1. copper dialuminide (I4/mcm), freestanding (101) thin film (t = 0.75 nm), 12 atomic planes, both sides ending in Al 0.34 Å above the adjacent Cu plane as cut, ordered F overlayer adsorbed on the upper side at 4.3 atoms nm⁻², current in the [1-1-1] direction at 300 K: r2SCAN meta-GGA (remark: not checked against measurements) G_ball/W 5.75 G₀/nm, ballistic electrical conductance divided by cross-section area 0.595 ×10¹⁵ S/m², ballistic conductance per unit area relative to bulk 0.623, relative conductivity σ/σ_bulk (constant-τ approximation, same τ for both) 0.302, ballistic conductance relative to the clean film along the same crystal direction 0.923
2. cubic SrTiO3 (Pm-3m), Sc on Sr's site: r2SCAN with HSE06 band edges (remark: a further charge may be stable; this method missed its lab check) most positive stable charge 1 e, lowest stable charge state q 0.00 e
3. amorphous In-Ga-O with In:Ga = 1:2, O atom (of a hydroxyl; neighbours Ga at 1.86 Å (which has 4 O), Ga at 1.88 Å (5 O); H at 0.994 Å; 0.99 Å from the defect) at interstitial H (charge +1; as a hydroxyl; nearest metals Ga at 2.5 Å, Ga at 2.6 Å, Ga at 2.8 Å, Ga at 2.9 Å and In at 3.1 Å): HSE06 ΔSCF on r2SCAN geometries (remark: a learned potential made the glass; includes a lasting rearrangement of the glass; without the cell's charged background, about 0.2 eV higher per unit of positive charge) O 1s core-level shift (CLS) from the mean O binding energy in the pristine film 1.62 eV
4. C on Si's site near the interface of pseudomorphic Si0.75Ge0.25 on Si(001), 2.1 Å into the Si0.75Ge0.25 from interface 1, at a site bonded to 4 Si, Fermi level at the VBM of Si0.75Ge0.25, against graphite and Si: r2SCAN meta-GGA (remark: one site in one model; not checked against measurements) ΔHf (q = 0) 1.47 eV
5. vacuum-separated HfO2 (111) slab containing 6 cation planes and constructed from the non-centrosymmetric orthorhombic structure (space group Pca2_1), P ∥ c, 1×2 supercell of area 90 Å², 2 OH⁻/H⁺ adsorbate pairs on the +/− polar faces, 2 Al on Hf sites plus 1 V_O, dopants in the first cation layer at the − face: r2SCAN+rVV10 (remark: not checked against measurements; includes a lasting rearrangement of the host) average change in bond vectors upon doping, cation layer 1 counted from the polarization-positive face 0.00 Å, average change in bond vectors upon doping, cation layer 2 counted from the polarization-positive face 0.00 Å, average change in bond vectors upon doping, cation layer 3 counted from the polarization-positive face 0.00 Å, average change in bond vectors upon doping, cation layer 4 counted from the polarization-positive face 0.01 Å, average change in bond vectors upon doping, cation layer 5 counted from the polarization-positive face 0.06 Å, average change in bond vectors upon doping, cation layer 6 counted from the polarization-positive face 0.38 Å
6. diffusion of the interstitial F along the Σ3 (112)[1-10] symmetric tilt grain boundary in CsCl-type RuAl: r2SCAN meta-GGA (remark: not checked against measurements) ΔE_seg (reference: same defect in bulk RuAl, negative = segregation favored) -1.39 eV
7. a C dangling bond (backed by three Si) near the interface of SiO2 on the polar faces of 4H-SiC (model 4), 0.7 Å into the 4H-SiC from interface 2, the C face, (000-1), of 4H-SiC against SiO2, total charge 0, reaction: C• + H2 → C-H + H: LC-ωPBE + transition-state theory with a kT/h prefactor (remark: one path at one site in one model; the same calculation in HSE06 missed its lab check) log10 of the ZPE-corrected forward rate constant in s⁻¹ at 125 °C 8.2, log10 of the ZPE-corrected forward rate constant in s⁻¹ at 400 °C 10.3, log10 of the ZPE-corrected reverse rate constant in s⁻¹ at 125 °C 7.4, log10 of the ZPE-corrected reverse rate constant in s⁻¹ at 400 °C 9.9
8. a-InGaZnO (In:Ga:Zn = 3:1:1), O atom (neighbours In at 2.08 Å (which has 4 O), In at 2.21 Å (5 O), In at 2.32 Å (6 O), In at 2.34 Å (4 O); 3.19 Å from the defect) at an O vacancy holding one H (charge 0; as H on metal; the missing O was bonded to 1 In and 3 Zn; nearest metals Zn at 2.0 Å, Zn at 2.0 Å, In at 2.2 Å, Zn at 2.8 Å and In at 3.0 Å): HSE06 on r2SCAN geometries (remark: not checked against measurements; a learned potential made the glass; it may ionize in a larger cell; this form is never the stable one in HSE06) ¹⁷O isotropic hfcc -132 MHz, principal value of A(¹⁷O) with the smallest magnitude -111 MHz, ¹⁷O hyperfine tensor eigenvalue of second-largest magnitude -111 MHz, ¹⁷O HFC tensor principal value of greatest magnitude -174 MHz
9. HfO2(-111) (monoclinic, fluorinated, F coverage 18.3 nm⁻²), C atom (bonded to 3 H and C; C-C 1.52 Å) of intact adsorbed Hf(NEtMe)4, surface coverage 0.76 nm⁻²: r2SCAN ΔSCF on r2SCAN+rVV10 geometries (remark: not checked against measurements; the surface is metastable, as it has a lower form; a bond of the surface opens) C 1s XPS chemical shift with respect to C bonded to 3 H and one C in gaseous tetrakis(ethylmethylamido)hafnium 1.67 eV, ground-state (initial-state) contribution to the C 1s CLS relative to C bonded to 3 H and C in gas-phase Hf(NEtMe)4 2.48 eV, ΔEFS for C 1s relative to C bonded to 3 H and C in gaseous Hf(NEtMe)4 -0.81 eV
10. Ta(NH3)Cp(CO)3 adsorbed on N-terminated ε-TaN(10-11): rev-vdW-DF2 (remark: some starts fell apart, so it may be short-lived) d_max(Ta-C) within the adsorbate 2.59 Å, d_max(C-O) within the adsorbate 1.40 Å, r(Ta–N) within the adsorbate 2.31 Å
11. amorphous InGaZnO4, O atom (bonded to 2 In and 1 Ga; 2.86 Å from the defect) at an O vacancy with one H 4.1 Å away (charge -1; as H on metal; the missing O was bonded to 2 Ga and 1 Zn; the metals nearest to the vacant site are In at 2.0 Å, In at 2.1 Å, In at 2.4 Å, Ga at 2.8 Å and Ga at 3.5 Å): r2SCAN meta-GGA (remark: not checked against measurements; a learned potential made the glass; it may ionize in a larger cell; metals trap two of the electrons, and in HSE06 such forms are almost never as stable as charge +1; without the cell's charged background, about 0.2 eV higher per unit of positive charge; with the core hole its sign may differ) O 1s binding energy shift without final-state effects, relative to the O average in the defect-free film -0.58 eV, O 1s binding energy shift without final-state effects, relative to the same atom in the absence of the defect -0.06 eV
12. Si(100)-(2×1), with one H on each dimer atom, band of the antisymmetric deformation of CH3 bonded to C (mixed with the antisymmetric deformation of CH3 bonded to O; 4 modes per cell) at the reacting site after the step Si-H* + Hf(MeCp)2Me(OMe) → Si-Hf(MeCp)2(OMe)* + CH4, 1.2 nm² cell: r2SCAN+rVV10 (remark: not checked against measurements; the product may have lower forms) IR band intensity per simulation cell (electric field along the surface normal) 12 km/mol
13. amorphous Ga-Zn-O with Ga:Zn = 1:1, Ga atom (bonded to 4 O; to 5 O without the defect; 2.17 Å from the defect) at an O vacancy (charge +2; the missing O was bonded to 2 Ga and 2 Zn; nearest metals Ga at 2.2 Å, Zn at 2.4 Å, Zn at 2.5 Å, Ga at 2.6 Å and Ga at 3.2 Å): HSE06 on r2SCAN geometries (remark: such values missed their lab check; a learned potential made the glass) ⁷¹Ga quadrupolar coupling constant C_Q -11.4 MHz
14. rutile tin dioxide (P42/mnm), point defect Rh(Sn), charge +1, spin 1, about D2h symmetry, nucleus: Sn with 6 O at 2.06 to 2.08 Å, 5.87 Å from the atom with the most spin, mean of 4 alike: r2SCAN on HSE06 geometries (remark: the isotropic part lacks core polarization) a_iso(¹¹⁹Sn) 4.82 MHz, ¹¹⁹Sn dipolar hyperfine coupling T (A∥ = a_iso + 2T) -0.45 MHz
15. the reaction MoO2I2* → MoO2I* + I* on Mo(110) precovered with 8.9 C per nm², 1.12 nm² cell: harmonic transition-state theory on rev-vdW-DF2 (remark: this method missed its lab check on clean surfaces' barriers; the surface itself rearranges; the layer rearranges into a higher form than its reference, and a lower one may exist; the layer has a lower arrangement that the search missed; may include a further rebuilding of the surface) log10 of the reverse rate constant in s⁻¹ at 300 °C, per site at unit coverages 7.8
16. a regular Si-Si bond with added 2 H near the interface of SiO2 on relaxed Si0.5Ge0.5(001), 0.7 Å into the Si0.5Ge0.5 from interface 2: HSE06 hybrid DFT (remark: one site in one model; shallow levels aren't counted) charge state stable throughout the band gap of Si0.5Ge0.5 0.00 e
17. isolated slab with 8 metal-atom layers built from bulk P42/nmc Hf0.5Zr0.5O2 in the (112) orientation, indices defined for lattice constants 3.6, 3.6, 5.2 Å, hafnium and zirconium occupying alternate planes, double-sided adsorption with 5 H2O per side in a 37 Å² cell: one-shot HSE06 on r2SCAN+rVV10 orbitals and geometries (remark: not checked against measurements; it may have no barrier to the lower form; some molecules are loosely bound and turn easily; sensitive to the arrangement of H; only metastable; the k-mesh can miss a band edge) χ (from bulk CBM, face with higher E_vac) 1.11 eV, depth of the bulk conduction band minimum below vacuum on the lower-vacuum-level side 0.66 eV
18. a-InGaZnO (In:Ga:Zn = 2:3:1), O atom (bonded to 1 In and 2 Ga; 3.69 Å from the defect) at interstitial H (charge -1; as a hydroxyl; nearest metals Ga at 2.1 Å, Ga at 2.3 Å, In at 2.4 Å, Zn at 2.7 Å and Zn at 3.2 Å): r2SCAN meta-GGA (remark: such values missed their lab check; a learned potential made the glass; the structure isn't a minimum in HSE06; metals trap two of the electrons, and in HSE06 such forms are almost never as stable as charge +1) nuclear quadrupole coupling constant C_Q of ¹⁷O 5.40 MHz, asymmetry parameter η of the electric field gradient tensor 0.54
19. initially bare amorphous Al2O3, after adsorbing 0.9 HBr per nm², 1.11 nm² cell: r2SCAN+rVV10 (remark: a rebuilt layer, which a real surface needn't reach; one patch of a glass that a learned potential made) number of severed backbonds in the slab cell 1
20. titanium disilicide (Cmcm), Pd(i) diffusion, a < c < b: PBEsol on r2SCAN geometries (remark: not checked against measurements) migration energy in the (010) plane 2.55 eV, upper bound on the migration barrier for three-dimensional diffusion 3.43 eV, solution energy at the highest saddle point, relative to bulk Pd 4.20 eV
21. 3C-SiC (F-43m), Ag on Si's site, net spin 2 μB at charge +1 and 3 μB at charge 0: r2SCAN meta-GGA (remark: this method missed its lab check) (0/+1) defect level above the top of the valence band 0.19 eV, (0/+1) defect level below the bottom of the conduction band 1.53 eV
22. N_O with added H near the a-HfO2/a-In2O3 interface, 5.5 angstroms inside the In2O3 (amorphous) from interface 1: r2SCAN meta-GGA (remark: one site in one model; includes a wider rearrangement of the stack; an unsure charge correction; the passivant doesn't stay bonded at the defect; not checked against measurements) H binding energy at fixed charge state q = +4 (free-atom reference, positive = bound) 2.87 eV, binding energy of H relative to a free H atom (positive if bound), Fermi level at the VBM of amorphous In2O3 5.25 eV, H binding energy with EF at midgap of a-In2O3 (free-atom reference, positive = bound) 4.68 eV, hydrogen binding energy (positive when bound, relative to the free atom) for EF at the bottom of the conduction band of amorphous In2O3 4.12 eV
23. zinc-blende GaP (F-43m), Ir on Ga's site, in its lowest form at each charge: HSE06 hybrid DFT (remark: not checked against measurements) shift of the defect formation energy on -1.5% hydrostatic volume change, q = +1, Fermi level pinned at the valence band maximum -25 meV, shift of the defect formation energy on +1.5% hydrostatic volume change, q = +1, Fermi level pinned at the valence band maximum 24 meV, formation energy relative to the unstrained crystal at -2% biaxial strain in the (001) plane, most stable orientation, defect charge +1, Fermi energy at the valence band edge -74 meV, formation energy relative to the unstrained crystal at +2% biaxial strain in the (001) plane, most stable orientation, defect charge +1, Fermi energy at the valence band edge 98 meV, strain-induced shift in formation energy for the lowest-energy defect orientation, uniaxial stress along [110], -1% strain, q = +1, EF = E_VBM 35 meV, strain-induced shift in formation energy for the lowest-energy defect orientation, uniaxial stress along [110], +1% strain, q = +1, EF = E_VBM -7 meV
24. the reaction Ru(chd)(CO)* → Ru(CO)* + chd* on Ru(10-11), chd: 1,3-cyclohexadiene: harmonic transition-state theory on RPBE//rev-vdW-DF2 (remark: an adsorbate's ring lies on the surface, and has nearly left its metal; close to its periodic image, so may depend on the cell's size; the barrier may be too low, as DFT didn't follow the whole path; DFT didn't follow the whole path) lg(k_fwd/s⁻¹) at 200 °C 0.5, lg(k_fwd/s⁻¹) at 300 °C 2.7, lg(k_fwd/s⁻¹) at 400 °C 4.3